First-principles data

1. non-crystalline InGaZnO₄ formed by cooling at 270 kelvin per picosecond, O atom (bonded to 1 In, 2 Ga and 1 Zn; 3.56 Å from the defect) at an O vacancy holding two H (charge +2; as one H on metal and a hydroxyl; the missing O was bonded to 1 In, 1 Ga and 2 Zn; nearest metals Ga at 1.8 Å, In at 2.1 Å, Zn at 2.4 Å, Zn at 2.5 Å and In at 3.5 Å): HSE06 on r2SCAN geometries (remark: such values missed their lab check; a learned potential made the glass) quadrupole coupling C_Q of ¹⁷O 4.78 MHz